Simulation summary

CCSD(T)//ωB97X-D3(BJ) run on gaseous SiCl2(AsH3), name: (arsine)dichlorosilicon (remark: not checked against measurements) finished: vertical ionization energy = 8.66 eV, adiabatic ionization energy = 7.89 eV, adiabatic electron affinity (the anion is in loosely held pieces) = 1.18 eV, anion vertical detachment energy (the anion is in loosely held pieces) = 1.54 eV
r²SCAN-D4//ωB97X-D3(BJ) run on gaseous Ru(acac)2, name: bis(acetylacetonato)ruthenium (remark: not checked against measurements) finished: vertical ionization energy = 6.40 eV, vertical electron affinity = 1.10 eV, adiabatic electron affinity = 1.13 eV, anion vertical detachment energy = 1.18 eV
PBE0-D3(BJ)//ωB97X-D3(BJ) run on gaseous BFBr2, name: dibromofluoroborane finished: vertical ionization energy = 10.75 eV, adiabatic ionization energy = 10.53 eV
CCSD(T)//ωB97X-D3(BJ) run on gaseous CoI2, name: cobalt diiodide (remark: not checked against measurements) finished: vertical ionization energy = 9.45 eV, adiabatic electron affinity = 2.81 eV
B2GP-PLYP-D3(BJ)//ωB97X-D3(BJ) run on gaseous Ge(SiH3), name: (silyl)germanium (remark: not checked against measurements) finished: vertical ionization energy = 7.60 eV, adiabatic ionization energy = 7.48 eV, vertical electron affinity = 1.45 eV, adiabatic electron affinity = 1.57 eV, anion vertical detachment energy = 1.66 eV
ωB97M-V//ωB97X-D3(BJ) run on gaseous Ni(NH3), name: amminenickel (remark: not checked against measurements; a ground state's spin is unsure; spin-contaminated; not a one-electron transition, so may not be a spectrum's first strong band) finished: vertical ionization energy = 5.64 eV, vertical electron affinity = 0.21 eV
r²SCAN-D4//ωB97X-D3(BJ) run on gaseous IrI3, name: iridium triiodide (remark: not checked against measurements; includes a large, rough spin-orbit shift; a ground state's spin is unsure) finished: vertical ionization energy = 7.93 eV
B2GP-PLYP-D3(BJ)//ωB97X-D3(BJ) run on gaseous InBrI, name: bromoiodoindium (remark: not checked against measurements) finished: vertical ionization energy = 8.32 eV, adiabatic ionization energy = 7.56 eV, adiabatic electron affinity = 3.29 eV